Calculated properties

The zinc–vacancy complex (Zn_Al–V_N) in aluminum nitride (AlN) (charge +1, spin 1/2, about Cs symmetry, nucleus: N with 4 Al at 1.85 to 1.91 Å, 1.85 Å from the atom with the most spin, mean of 2 alike) was studied in HSE06, where its isotropic hyperfine parameter A_iso of ¹⁴N equals 5.26 MHz, its dipolar hyperfine coupling T of ¹⁴N (A∥ = A_iso + 2T) equals 1.54 MHz, its C_Q(¹⁴N) equals 0.45 MHz, its η equals 0.25, its N↑ − N↓ in the atom's Voronoi cell equals 0.029 electrons and its l = 0 projected spin population in the atom's PAW sphere equals 0.002 electrons. The silicon–vacancy complex (Si_B–V_N) in zinc-blende boron nitride (charge 0, spin 1, about C3v symmetry, nucleus: N with 4 B at 1.54 to 1.57 Å, 2.8 Å from the atom with the most spin, mean of 6 alike) was studied in HSE06, where its isotropic hyperfine parameter A_iso of ¹⁴N equals 5.71 MHz, its dipolar hyperfine coupling T of ¹⁴N (A∥ = A_iso + 2T) equals 1.20 MHz, its N↑ − N↓ in the atom's Voronoi cell equals 0.041 electrons, its l = 0 projected spin population in the atom's PAW sphere equals 0.004 electrons and its local p-channel spin population (PAW-sphere projection) equals 0.024 electrons. The nitrogen–niobium complex (N_O–Nb_Zr) in monoclinic zirconium dioxide (P2₁/c) (charge +1, spin 1/2, on the O site with 3 Zr at a mean 2.09 Å, about C1 symmetry, nucleus: N with 1 Nb at 2.02 Å and 2 Zr at 2.19 to 2.25 Å, part of the defect and with the most spin) was studied in DD-PBE0 on HSE06 geometries (remark: this charge is never the stable one), where its isotropic hyperfine parameter A_iso of ¹⁴N equals 17.5 MHz, its dipolar hyperfine coupling T of ¹⁴N (A∥ = A_iso + 2T) equals 35.8 MHz, its C_Q(¹⁴N) equals 6.03 MHz and its N↑ − N↓ in the atom's Voronoi cell equals 0.831 electrons. Within HSE06, the nitrogen–vacancy complex (N_O–V_O) in cubic yttria (charge +2, spin 1/2, about C1 symmetry, nucleus: N with 4 Y at 2.21 to 2.89 Å, part of the defect and with the most spin) is found to have an isotropic hyperfine parameter A_iso of ¹⁴N of 14.7 MHz, a dipolar hyperfine coupling T of ¹⁴N (A∥ = A_iso + 2T) of 36.0 MHz, a C_Q(¹⁴N) of 6.23 MHz, a η of 0.09, a N↑ − N↓ in the atom's Voronoi cell of 0.873 electrons and a l = 0 projected spin population in the atom's PAW sphere of 0.016 electrons. The fluorine–nitrogen complex (F_O–N_O) in sinoite (disilicon dinitride oxide) (charge +1, spin 1/2, about Cs symmetry, nucleus: N with 3 Si at 1.68 to 1.74 Å, 2.64 Å from the atom with the most spin, mean of 2 alike) was studied in HSE06, where its isotropic hyperfine parameter A_iso of ¹⁴N equals 8.71 MHz, its dipolar hyperfine coupling T of ¹⁴N (A∥ = A_iso + 2T) equals 2.58 MHz, its C_Q(¹⁴N) equals -1.85 MHz, its η equals 0.19, its N↑ − N↓ in the atom's Voronoi cell equals 0.044 electrons and its l = 0 projected spin population in the atom's PAW sphere equals 0.004 electrons. Within PBEsol on HSE06 geometries, mercury at the gallium position (Hg_Ga) in gallium nitride (GaN) (charge 0, spin 1/2, about Cs symmetry, nucleus: N with 3 Ga at 1.94 to 1.95 Å and 1 Hg at 2.32 Å, with the most spin) is found to have an isotropic hyperfine parameter A_iso of ¹⁴N of 11.3 MHz, a dipolar hyperfine coupling T of ¹⁴N (A∥ = A_iso + 2T) of 15.7 MHz, a C_Q(¹⁴N) of 2.10 MHz and a N↑ − N↓ in the atom's Voronoi cell of 0.328 electrons. Within PBEsol on HSE06 geometries, the magnesium–silicon complex (Mg_Si–Si_N) in β-silicon nitride (charge -2, spin 1/2, on the N site with 3 Si at a mean 1.74 Å, about Cs symmetry, nucleus: N with 2 Si at 1.64 to 1.65 Å and 1 Mg at 1.89 Å, 3.68 Å from the atom with the most spin) is found to have an isotropic hyperfine parameter A_iso of ¹⁴N of 4.42 MHz, a dipolar hyperfine coupling T of ¹⁴N (A∥ = A_iso + 2T) of 0.72 MHz, a C_Q(¹⁴N) of 1.54 MHz and a N↑ − N↓ in the atom's Voronoi cell of 0.018 electrons. Within r²SCAN on HSE06 geometries, the nitrogen–tin complex (N_O–Sn_Hf) in monoclinic hafnia (charge +2, spin 1/2, on the O site with 3 Hf at a mean 2.08 Å, about C1 symmetry, nucleus: N with 1 O at 1.39 Å and 2 Hf at 2.14 to 2.24 Å, part of the defect and with the most spin) (remark: in a test radical the isotropic part was over 25% off the all-electron value) is found to have an isotropic hyperfine parameter A_iso of ¹⁴N of 58.4 MHz and a dipolar hyperfine coupling T of ¹⁴N (A∥ = A_iso + 2T) of 40.6 MHz. Ga on As's site next to N on As's site in zinc-blende GaAs (F-43m) (charge 0, spin 1, about Cs symmetry, nucleus: N with 4 Ga at 2.04 to 2.06 Å, part of the defect, 3.96 Å from the atom with the most spin) was studied in r²SCAN on HSE06 geometries (remark: the ground state is unsure; in a test radical the isotropic part was over 25% off the all-electron value), where its isotropic hyperfine parameter A_iso of ¹⁴N equals -0.54 MHz and its dipolar hyperfine coupling T of ¹⁴N (A∥ = A_iso + 2T) equals -0.10 MHz. Within DD-PBE0 on HSE06 geometries, the nitrogen–sodium complex (N_O–Naᵢ) in alpha-quartz silica (P3₂21) (charge +1, spin 1/2, about C1 symmetry, nucleus: N with 2 Si at 1.72 to 1.73 Å and 1 Na at 2.43 Å, part of the defect and with the most spin) is found to have an isotropic hyperfine parameter A_iso of ¹⁴N of 28.4 MHz, a dipolar hyperfine coupling T of ¹⁴N (A∥ = A_iso + 2T) of 40.6 MHz, a C_Q(¹⁴N) of 5.78 MHz and a N↑ − N↓ in the atom's Voronoi cell of 0.903 electrons.